When ordered In₀.₇₅Ga₀.₂₅Se [#156] (shear strain of +1.8% between the [11̄00] and [0001] directions) is calculated with MACE-MPA-0+D3(BJ) (machine-learned potential), the E_strain is 0.261 meV per atom and the shear stress is 0.163 GPa.
When Pb₄Sn₂P₂O₁₃ [#44] (fixed Pb₄Sn₂Sb₂O₁₃ cell) is calculated with PBE, the conduction-band effective mass is 0.48 m₀.
When ordered Mg₀.₅Cd₀.₅ [#221] is calculated with r2SCAN, the crystallographic density Dx is 5.428 g/cm^3, the average nearest-neighbor distance ⟨dNN⟩ is 3.006 angstrom, the unit-cell parameter a is 3.471 angstrom and the mean bond length between the Mg site and its 8 nearest neighbours is 3.006 angstrom.
When CuAu-ordered In₀.₅Ga₀.₅P (+2% (001) biaxial strain) is calculated with LDA, the mean atomic volume is 22.4 Å3/atom.